Computed values

| formula | symmetry | theory | result |
|---|---|---|---|
| AgIn3 | Pm-3m | r²SCAN | mean Bader charge on silver atoms -0.56 e; mean Bader charge on indium atoms 0.19 e |
| Ba2MgThS5 | Cmc2_1 | r2SCAN+rVV10 | mean Bader charge on barium atoms 1.48 e; mean Bader charge on magnesium atoms 1.67 e; mean Bader charge on thorium atoms 2.35 e; mean Bader charge on sulfur atoms -1.40 e |
| Ba2GdAmO6 | Fm-3m | r²SCAN | mean Bader charge on barium atoms 1.60 e; mean Bader charge on gadolinium atoms 2.11 e; mean Bader charge on americium atoms 2.40 e; mean Bader charge on oxygen atoms -1.28 e |
| Ba3Pt2Ga9 | Immm | r²SCAN | mean Bader charge on barium atoms 1.19 e; mean Bader charge on platinum atoms -1.25 e; mean Bader charge on gallium atoms -0.12 e |
| Sr2BiO4 | Pbam | r²SCAN | mean Bader charge on strontium atoms 1.58 e; mean Bader charge on bismuth atoms 2.11 e; mean Bader charge on oxygen atoms -1.32 e |
| Ni5Pt7 | P-1 | r²SCAN | mean Bader charge on nickel atoms 0.43 e; mean Bader charge on platinum atoms -0.30 e |
| Fe2Ni3Ir5 | C2/m | r²SCAN | mean Bader charge on iron atoms 0.71 e; mean Bader charge on nickel atoms 0.17 e; mean Bader charge on iridium atoms -0.39 e |
| Y2AlGe | Amm2 | r²SCAN | mean Bader charge on yttrium atoms 1.50 e; mean Bader charge on aluminum atoms -0.63 e; mean Bader charge on germanium atoms -2.37 e |
| MnNbF6 | P-1 | r2SCAN+U | mean Bader charge on manganese atoms 1.70 e; mean Bader charge on niobium atoms 2.75 e; mean Bader charge on fluorine atoms -0.74 e |
| Zn9GaAl2 | P4/mmm | r²SCAN | mean Bader charge on zinc atoms -0.15 e; mean Bader charge on gallium atoms -0.12 e; mean Bader charge on aluminum atoms 0.73 e |
| CoP4O12 | P-1 | r2SCAN+U | mean Bader charge on cobalt atoms 1.93 e; mean Bader charge on phosphorus atoms 3.87 e; mean Bader charge on oxygen atoms -1.45 e |
| RbCdRhBr6 | P312 | r2SCAN+rVV10 | mean Bader charge on rubidium atoms 0.87 e; mean Bader charge on cadmium atoms 1.07 e; mean Bader charge on rhodium atoms 0.76 e; mean Bader charge on bromine atoms -0.45 e |